formula	space group	case	method	VBM depth below vacuum [eV]
LiBa2RuO6	Fm-3m	(110) surface, 5.6 Å film	HSE	5.93
AgBSe2(110) slab	I-42d	10.0-Å-thick slab	vdW-DF-C09	5.49
arsenious oxide (As2O3)	C2	freestanding sheet, thickness of 3 layers	rVV10	6.09
MgCd2SSe2	Immm	(100) surface, 7.8 Å film	BLYP	4.85
RbCuTe3(001) slab	C2/c	3.8-Å-thick slab	HSE	5.36
Pb2SnSTe2(11-20) slab	P-3m1	4.4-Å-thick slab	SG4	4.43
RbLuO2(11-20) slab	P6_3/mmc	5.1-Å-thick slab	GGA-PBEsol	2.83
ZrTeSe4	C2/m	freestanding sheet, thickness of 2 layers	TM	5.56
BaAgP(11-20) slab	P6_3/mmc	11.1-Å-thick slab	MGGAC	3.52
Bi2S2Se(100) slab	Immm	12.2-Å-thick slab	rMS-RPBEl	5.14
Sc4C2SSe(11-20) slab	P-6m2	3.4-Å-thick slab	GGA-PBEsol	4.19
thallium monobromide (TlBr)	P6_3/mmc	(11-20) surface plane, 11.2-Å-thick slab	sX-LDA	5.66